DFT results

Al1 Au1 Cu1 [Ama2, #40]; r²SCAN; electron-phonon coupling constant λ: 0.324; electrons' mean free path at 300 K: 14.83 nm
ordered TaW0.5Mo1.5 [Amm2, #38]; r²SCAN; electron-phonon coupling constant λ: 0.260; electrons' mean free path at 300 K: 17.66 nm
Nb6 Pd1 Ta1 [Pm-3, #200]; r²SCAN (remark: doubtful); electron-phonon coupling constant λ: 1.968; electrons' mean free path at 300 K: 0.808 nm
NbNiAl2 [Pmmn]; r²SCAN; electron-phonon coupling constant λ: 0.485; electrons' mean free path at 300 K: 2.694 nm
Al1 Nb1 [Cmmm, #65]; GGA-PBEsol; electron-phonon coupling constant λ: 0.309; electrons' mean free path at 300 K: 11.55 nm
Ba2Zn3 [Immm], on the lattice of Ca2Zn3; r²SCAN; electron-phonon coupling constant λ: 0.929; electrons' mean free path at 300 K: 3.354 nm
Ge4 Si2 Ta3 [C222, #21]; r²SCAN; electron-phonon coupling constant λ: 0.673; electrons' mean free path at 300 K: 4.925 nm
ordered VGe0.5Si1.5 [Amm2, #38], in the W2GeSi3 lattice; GGA-PBEsol; electron-phonon coupling constant λ: 0.259; electrons' mean free path at 300 K: 9.196 nm
W3TiC4 [Cmm2]; GGA-PBEsol; electron-phonon coupling constant λ: 0.582; electrons' mean free path at 300 K: 3.249 nm
Cu2 V1 Zn3 [P4/mmm, #123]; r²SCAN (remark: doubtful); electron-phonon coupling constant λ: 0.362
zirconium sulfocarbide MAX phase, +3% (10-10) biaxial strain; r²SCAN; electron-phonon coupling constant λ: 0.181; electrons' mean free path at 300 K: 16.41 nm
TaZr2TiN4 [Pmm2], on the lattice of HfZr2TiN4; r²SCAN; electron-phonon coupling constant λ: 0.594; electrons' mean free path at 300 K: 4.588 nm